First-principles data

| crystal | space group | system | method | remark | energy of cleavage [J/m^2] |
|---|---|---|---|---|---|
| W2S3Se | No. 6 | sheet, 1 monolayer | r²SCAN+D3(BJ) | - | 0.45 |
| SnSSe | No. 156 | sheet, 1 monolayer | PBE+D3(BJ) | - | 0.34 |
| HfSSe | No. 156 | sheet, 3-layer | MS2 | doubtful: it includes the strain energy of another functional's geometry | -0.01 |
| WPBr | No. 160 | sheet, 1 monolayer | PET-OMAD-S+D3(BJ) (machine-learned potential) | - | 1.01 |